Calculated properties

At the HSE06 with spin-orbit coupling where it matters, over all directions level, SnP2S6 in R3 (carriers: electrons) shows a mean electron effective mass of 0.50 m_e.
At the r2SCAN level, hexagonal perovskite Ba3TmRu2O9 (remark: 4f levels left out) shows a theoretical band gap of 0.7 eV.
According to r2SCAN, a ZnGaAlO4(121) slab in Imma (remark: may be polar) has a surface energy of 1.7 J/m2.
At the AMSET without the carriers' screening of phonons (r²SCAN's bands fitted to HSE06's, with spin-orbit coupling) level, BiAuSe in Pca2_1 shows a mobility of electrons at 600 K by AMSET of 227 cm²/(V s), a peak power factor with electrons at 600 K by AMSET of 32.2 μW/(cm K²), a Seebeck coefficient with 10¹⁹ electrons per cm³ at 600 K by AMSET of -280 μV/K, a peak figure of merit with electrons at 600 K for an assumed lattice of 1.09, a mobility of electrons at 600 K by AMSET along the second-best axis of 177 cm²/(V s) and a rate at which polar phonons scatter electrons in the pure crystal at 600 K of 22.5 per ps.
According to HSE06, pyrochlore Bi2Sn2O7 in Fd-3m has a theoretical band gap of 3.8 eV. Experimentally, Bi2Sn2O7 (phase not stated) has an optical gap of 2.75 eV (Tauc plot, hydrothermal powder, UV-vis diffuse reflectance).
According to r2SCAN, a Mg3SnO(111) slab in Pm-3m has a work function of 4.1 eV.
According to r²SCAN, without spin-orbit coupling, at 300 K, MgSn2O5 in Cmcm has a density-of-states mass of the electrons of 0.30 mₑ and a density-of-states mass of the holes of 5.58 mₑ.
According to HSE06, Na2AuBi in Cmcm has a theoretical least direct gap of 0.67 eV.